DFT results

We ran r2SCAN+rVV10 on RbMnUS$_{3}$ (space group Cmcm, orthorhombic) and found that its avg. Bader charge (Rb) is 0.83 e, its avg. Bader charge (Mn) is 1.01 e, its avg. Bader charge (U) is 1.94 e and its avg. Bader charge (S) is -1.26 e.

When Cs$_{3}$UPu$_{2}$Se$_{6}$ (space group C2/m, monoclinic) is calculated with r2SCAN+rVV10, the avg. Bader charge (Cs) is 0.77 e, the avg. Bader charge (U) is 1.89 e, the avg. Bader charge (Pu) is 1.71 e and the avg. Bader charge (Se) is -1.27 e.